DFT results

AuMg4 (space group I4/mmm, no. 139) by r²SCAN → wavenumber of the lowest-lying optical phonon at the Brillouin zone centre (negative if imaginary) 85.79 cm⁻¹
Y2ZnNiB2N2 (space group P-4m2, no. 115) by MACE-MPA-0 (machine-learned potential) → wavenumber of the lowest-lying optical phonon at the Brillouin zone centre (negative if imaginary) 104.2 cm⁻¹
chalcopyrite BeSiN2 by HSE → wavenumber of the lowest-lying optical phonon at the Brillouin zone centre (negative if imaginary) 456.2 cm⁻¹
α-GeS, under uniaxial strain of -0.8% in the [001] direction by rVV10 → wavenumber of the lowest-lying optical phonon at the Brillouin zone centre (negative if imaginary) 40.21 cm⁻¹
Cu2CdSnSeTe3 (space group Cm, no. 8), under uniaxial strain of -1.5% in the [010] direction by r²SCAN → wavenumber of the lowest-lying optical phonon at the Brillouin zone centre (negative if imaginary) 44.66 cm⁻¹
Ti2N2O (space group I4/mmm) by r²SCAN → wavenumber of the lowest-lying optical phonon at the Brillouin zone centre (negative if imaginary) 207.5 cm⁻¹, mean phonon thermal conductivity κph at a temperature of 300 K 25.41 W/mK, κL perpendicular to c at room temperature 26.81 W/mK, κph ∥ c at room temperature 22.60 W/mK, mean κ_lat of the monoisotopic crystal at room temperature 25.59 W/mK
La5AgS8 (space group F-43m, no. 216) by GGA-PBEsol → wavenumber of the lowest-lying optical phonon at the Brillouin zone centre (negative if imaginary) 32.63 cm⁻¹
SnGeSi (space group C2/m), -1.6% biaxial strain in the (100) plane by GGA-PBEsol → wavenumber of the lowest-lying optical phonon at the Brillouin zone centre (negative if imaginary) 50.08 cm⁻¹
ordered Mg0.75Hg0.25S (space group P-43m, no. 215) by r²SCAN → wavenumber of the lowest-lying optical phonon at the Brillouin zone centre (negative if imaginary) 56.10 cm⁻¹, mean high-frequency relative permittivity 4.621, zero-frequency electronic refractive index (directional average) 2.150, ne − no 0.000
Mg2Y3Sc (space group P4/mmm, no. 123), uniaxial [100] strain of +3%, laterally clamped by PET-OMAD-S (machine-learned potential) → wavenumber of the lowest-lying optical phonon at the Brillouin zone centre (negative if imaginary) 77.09 cm⁻¹
Cu6In2N (space group Fm-3m, no. 225) by HISS → wavenumber of the lowest-lying optical phonon at the Brillouin zone centre (negative if imaginary) 53.40 cm⁻¹
MgZr2Sn (space group P4/mmm, no. 123) by optB86b-vdW → wavenumber of the lowest-lying optical phonon at the Brillouin zone centre (negative if imaginary) 132.5 cm⁻¹
Ca2RhCuGa (space group Imm2, no. 44), at a pressure of 0.5 GPa by r²SCAN → wavenumber of the lowest-lying optical phonon at the Brillouin zone centre (negative if imaginary) 104.1 cm⁻¹
Ca2AuBi (space group Fm-3m, no. 225) by r²SCAN → wavenumber of the lowest-lying optical phonon at the Brillouin zone centre (negative if imaginary) 35.64 cm⁻¹
YScO4 (space group Cm, no. 8), (010)-plane biaxial strain: +2%, cell clamped out of plane by GGA-PBEsol → wavenumber of the lowest-lying optical phonon at the Brillouin zone centre (negative if imaginary) 156.7 cm⁻¹, mean high-frequency relative permittivity 4.572, zero-frequency electronic refractive index (directional average) 2.138
Ga2Al3PN4 (space group R3m) by SevenNet-0 (machine-learned potential) → wavenumber of the lowest-lying optical phonon at the Brillouin zone centre (negative if imaginary) 78.37 cm⁻¹
Li3Tl (space group Fm-3m, no. 225) by SOGGA → wavenumber of the lowest-lying optical phonon at the Brillouin zone centre (negative if imaginary) 193.1 cm⁻¹
LaIrH6 (space group R-3m), +2.4% biaxial strain in the (11-20) plane by r²SCAN → wavenumber of the lowest-lying optical phonon at the Brillouin zone centre (negative if imaginary) 58.97 cm⁻¹, mean high-frequency relative permittivity 6.021, zero-frequency electronic refractive index (directional average) 2.454
orthorhombic SnS (space group Pnma, no. 62) by r²SCAN → wavenumber of the lowest-lying optical phonon at the Brillouin zone centre (negative if imaginary) 38.27 cm⁻¹
K2NiF4-type Ca2SiO4 by PBE0 → wavenumber of the lowest-lying optical phonon at the Brillouin zone centre (negative if imaginary) 198.5 cm⁻¹
CdZn3Se2Te2 (space group Pm, no. 6), -2.4% biaxial strain parallel to (010) by GGA-PBEsol → wavenumber of the lowest-lying optical phonon at the Brillouin zone centre (negative if imaginary) 35.40 cm⁻¹
AgH4MoNSe4 (space group I-4) by HSE06+D3 → wavenumber of the lowest-lying optical phonon at the Brillouin zone centre (negative if imaginary) -162.2 cm⁻¹
ordered GaTe0.5S0.5 (space group R3m, no. 160) by HSE06+D3(BJ) → wavenumber of the lowest-lying optical phonon at the Brillouin zone centre (negative if imaginary) 60.76 cm⁻¹
K2InH5 (space group P4/mmm, no. 123) by r²SCAN → wavenumber of the lowest-lying optical phonon at the Brillouin zone centre (negative if imaginary) 71.45 cm⁻¹, mean high-frequency relative permittivity 3.159, zero-frequency electronic refractive index (directional average) 1.777